DFT results

crystal & space group & functional & remark & bulk modulus divided by modulus of rigidity & longitudinal elastic wave velocity (vl) [km/s] & transverse acoustic velocity [km/s] & mean acoustic wave velocity [km/s] & ΘD [K] & minimum phonon thermal conductivity [W/mK] \\
\hline
orthorhombic AuSn2Bi & No. 63 & r2SCAN+rVV10 & metallic, and in good metals electrons carry most of the heat & 5.35 & 2.70 & 1.05 & 1.19 & 117 & 0.29 \\